Simulation summary

[rev-vdW-DF2] Ta(NH2)I adsorbed on N-terminated ε-TaN(10-11): net atoms-in-molecules (AIM) charge of the adsorbate = 0.46 e, ΔΦ_ads at an area of 1.12 nm² per adsorbate = 0.15 eV, largest harmonic frequency of the adsorbed species = 3416 1/cm
[rev-vdW-DF2] Ir(cyclo[CCHCHCHCH]) adsorbed on Si-terminated IrSi(011) (axes b < a < c): net atoms-in-molecules (AIM) charge of the adsorbate = -0.86 e, ΔΦ_ads at an area of 1.57 nm² per adsorbate = -0.58 eV, largest harmonic frequency of the adsorbed species = 3156 1/cm
[rev-vdW-DF2] RuCp2 adsorbed on Ru(0001) precovered with 1.9 (Cp) per nm², supercell area of 1.59 nm²: net atoms-in-molecules (AIM) charge of the adsorbate = -0.01 e, adsorption-induced work function shift Δφ = -0.13 eV, largest harmonic frequency of the adsorbed species = 3152 1/cm
[r2SCAN+rVV10] AlMe2Cl adsorbed on TiN(111), with a full layer of O in the places of the next N, and H on one O in three, not dissociated, surface concentration 1.08E14 cm-2 (remark: an idealized termination): net QTAIM charge of the adsorbate = 0.12 e, ΔWF on adsorption = 1.24 eV
[r2SCAN+rVV10] CO2 adsorbed on hydroxylated bixbyite Y2O3(111), with 3.1 bridging OH per nm², coverage 0.52 per nm², intact: net QTAIM charge of the adsorbate = -0.31 e, change in vacuum level on adsorption = 0.55 eV
[rev-vdW-DF2] Ir(MeCp)(cod) adsorbed on Ir(111) precovered with 1.2 (MeCp) per nm², 1.61 nm² cell, cod: 1,5-cyclooctadiene: net atoms-in-molecules (AIM) charge of the adsorbate = 0.04 e, adsorption-induced work function shift Δφ = -0.30 eV, largest harmonic frequency of the adsorbed species = 3145 1/cm
[r2SCAN+rVV10] NMe3 adsorbed on a free monolayer of MoS2, not dissociated, surface concentration 0.72E14 cm-2: net QTAIM charge of the adsorbate = 0.03 e, change in vacuum level on adsorption = -0.32 eV
[rev-vdW-DF2] CH3CH(CH)NC(CH3)NCH(CH2)CH3/Co(0001) adsorption system: net atoms-in-molecules (AIM) charge of the adsorbate = -1.28 e, ΔΦ_ads at an area of 1.33 nm² per adsorbate = -1.29 eV, largest harmonic frequency of the adsorbed species = 3080 1/cm
[r2SCAN+rVV10] hexafluorobutadiene adsorbed on hydroxylated monoclinic ZrO2(-111), with 4.5 bridging OH per nm², coverage 0.75 per nm², intact: net QTAIM charge of the adsorbate = -0.23 e, change in vacuum level on adsorption = 0.45 eV
[rev-vdW-DF2] SiHCH3/W(110) adsorption system (remark: some starts fell apart, so it may be short-lived): net atoms-in-molecules (AIM) charge of the adsorbate = -0.33 e, ΔΦ_ads at an area of 1.14 nm² per adsorbate = -0.42 eV, largest harmonic frequency of the adsorbed species = 3039 1/cm
[rev-vdW-DF2] NH3 adsorbed on Mo(110) precovered with 1.1 PhEt per nm², 1.75 nm² cell, PhEt: ethylbenzene: net atoms-in-molecules (AIM) charge of the adsorbate = 0.03 e, adsorption-induced work function shift Δφ = -0.32 eV, largest harmonic frequency of the adsorbed species = 3426 1/cm
[rev-vdW-DF2] TiCl2 on Al-terminated Al3Ti(110): net atoms-in-molecules (AIM) charge of the adsorbate = -0.47 e, ΔΦ_ads at an area of 1.4 nm² per adsorbate = 0.12 eV, largest harmonic frequency of the adsorbed species = 369 1/cm
[r2SCAN+rVV10] SF6* on β-Ga2O3(010) fluorinated with 2.9 on-top and 8.7 bridging F per nm², not dissociated, surface concentration 0.73E14 cm-2 (remark: the surface is metastable, as it has a lower form): net QTAIM charge of the adsorbate = 0.00 e, change in vacuum level on adsorption = -0.31 eV
[rev-vdW-DF2] adsorbed atomic P on Si-terminated CoSi2(111): net atoms-in-molecules (AIM) charge of the adsorbate = -0.64 e, ΔΦ_ads at an area of 1.12 nm² per adsorbate = 0.02 eV, largest harmonic frequency of the adsorbed species = 298 1/cm
[r2SCAN+rVV10] H2S on unpassivated GaAs(110), not dissociated, surface concentration 0.74E14 cm-2: net QTAIM charge of the adsorbate = 0.04 e, change in vacuum level on adsorption = -0.19 eV
[rev-vdW-DF2] RhCl(CO)/Rh(111) adsorption system: net atoms-in-molecules (AIM) charge of the adsorbate = -0.38 e, ΔΦ_ads at an area of 1.01 nm² per adsorbate = 0.14 eV, largest harmonic frequency of the adsorbed species = 1819 1/cm
[rev-vdW-DF2] NH adsorbed on Pt(111): net atoms-in-molecules (AIM) charge of the adsorbate = -0.41 e, ΔΦ_ads at an area of 1.29 nm² per adsorbate = -0.33 eV, largest harmonic frequency of the adsorbed species = 3350 1/cm
[r2SCAN+rVV10] O adatom on clean rutile SnO2(110), coverage of 0.78 × 10¹⁴ cm⁻²: net QTAIM charge of the adsorbate = -0.55 e, change in vacuum level on adsorption = 0.07 eV, modulus of the adsorbate's Hirshfeld-projected spin magnetic moment = 0.00 Bohr magnetons
[r2SCAN+rVV10] Pt(MeCp)Me3 adsorbed on chlorinated monoclinic HfO2(-111), with 2.3 terminal Cl and 6.9 bridging Cl per nm², not dissociated, surface concentration 0.76E14 cm-2: net QTAIM charge of the adsorbate = 0.01 e, change in vacuum level on adsorption = -0.17 eV
[r2SCAN+rVV10] atomic Cl adsorbed on zinc-blende ZnS(110), with one H2S for each top Zn, a third of them split into SH and H, coverage of 0.82 × 10¹⁴ cm⁻² (remark: the surface is metastable, as it has a lower form; at best metastable, as a reacted form is lower in r2SCAN+rVV10): net QTAIM charge of the adsorbate = -0.43 e, change in vacuum level on adsorption = 0.36 eV, modulus of the adsorbate's Hirshfeld-projected spin magnetic moment = 0.43 Bohr magnetons
[rev-vdW-DF2] AlH(CH3)2Cl adsorbed on Al/Ir-terminated IrAl(110) (remark: a bond is so stretched that an adsorbate may be little more than its pieces): net atoms-in-molecules (AIM) charge of the adsorbate = 0.15 e, ΔΦ_ads at an area of 1.02 nm² per adsorbate = -0.21 eV, largest harmonic frequency of the adsorbed species = 3012 1/cm
[r2SCAN+rVV10] EtSH adsorbed on hydroxylated α-Al2O3(0001), with 15.3 bridging OH per nm², coverage 0.73 per nm², intact: net QTAIM charge of the adsorbate = 0.00 e, change in vacuum level on adsorption = 0.50 eV
[r2SCAN+rVV10] PhSH adsorbed on amorphous SiO2 with 2.1 OSiMe3 and 2.1 OH per nm², not dissociated, surface concentration 0.69E14 cm-2 (remark: one small patch, and a learned potential made the glass): net QTAIM charge of the adsorbate = 0.05 e, change in vacuum level on adsorption = -0.18 eV
[rev-vdW-DF2] BO adsorbed on Si-terminated tetragonal WSi2(112): net atoms-in-molecules (AIM) charge of the adsorbate = -1.25 e, ΔΦ_ads at an area of 1.24 nm² per adsorbate = 0.09 eV, largest harmonic frequency of the adsorbed species = 1227 1/cm